Simulation summary

monoclinic zirconia, Cr replacing Zr (CrZr), μi = μi(pure element) for every species by rev-vdW-DF2 with HSE06 band edges (remark: not checked against measurements) -> defect formation energy with EF halfway between the VBM and CBM 5.65 eV, ground-state defect charge for EF − EV = Eg/2 -1 e
gas-phase dissociation Mo(O)MeCl⁺ → Mo(O)Me + Cl⁺ by ωB97M-V//ωB97X-D3(BJ) (remark: not checked against measurements) -> dissociation energy at 0 K 9.18 eV